First-principles data

According to HSE06 on r2SCAN geometries, an In atom (bonded to 5 O; 3.74 Å from the defect) at an O vacancy holding two H (charge +2; as one H on metal and a hydroxyl; the missing O was bonded to 2 Ga and 1 Zn; nearest metals Ga at 1.7 Å, Ga at 1.9 Å, In at 4.0 Å, Ga at 4.0 Å and Zn at 4.2 Å) in low-density amorphous InGaZnO4 (5.24 g/cm³) (remark: such values missed their lab check, which had only other elements; a learned potential made the glass) has a ¹¹⁵In quadrupole coupling C_Q (eQV_zz/h) of 149 MHz.